Computed values

| compound | case | method | remark | change in transition-state energy from the clean surface, with both energies relative to the gas [eV] |
|---|---|---|---|---|
| reaction Ir(cod)(Cp)* → Ir(cyclo[CCH2CH2CHCHCH2CH2CH])(Cp)* + H* on Ir(211) precovered with 7.7 NH per nm² | 1.82 nm² cell, cod: 1,5-cyclooctadiene | rev-vdW-DF2 | this method missed its lab check on clean surfaces' barriers; the clean surface was searched harder than the layer; it binds differently on the clean surface | 2.93 |
| elementary step CH₃CH(CH₃)OH(ads) → CH₃C(CH₃)OH(ads) + H(ads) on Mo(110) at a toluene precoverage of 1.1 nm⁻² | 1.75 nm² cell | r2SCAN+rVV10//rev-vdW-DF2 | the same calculation in rev-vdW-DF2 missed its lab check on clean surfaces' barriers; the clean surface's cell may differ in width | 0.12 |
| reaction Ru(tmm)(CO)3* → Ru(tmm)(CO)2* + CO* on Ru(10-15) precovered with 8.9 O per nm² | 1.69 nm² cell, tmm: trimethylenemethane | r2SCAN+rVV10//rev-vdW-DF2 | the same calculation in rev-vdW-DF2 missed its lab check on clean surfaces' barriers; the layer has a lower arrangement that the search missed; the barrier may be far too high, as the path may not begin at the reactant's lowest pose; the layer rearranges into a higher form than its reference, and a lower one may exist; the search may have missed a lower arrangement of the layer; the clean surface's value is doubtful | 2.43 |
| the reaction Rh(acac)(CO)2* → Rh(CO)2* + acac* on Rh(211) precovered with 5.6 Al per nm² | 1.78 nm² cell, acac: acetylacetonate | optB88-vdW//rev-vdW-DF2 | the same calculation in rev-vdW-DF2 missed its lab check on clean surfaces' barriers; the barrier may be too high, as the path starts above the reactants' lowest state; the clean surface's value is doubtful; further bonds break past the saddle | -0.19 |
| Si₃H₈* + Cl* → SiH₃SiH₂SiH₂* + HCl* reaction on Ni/Si-terminated NiSi(111) predosed to 6.9 Cl per nm² | 1.16 nm² cell | optB88-vdW//rev-vdW-DF2 | the same calculation in rev-vdW-DF2 missed its lab check on clean surfaces' barriers; the surface itself rearranges; it binds differently on the clean surface | 0.95 |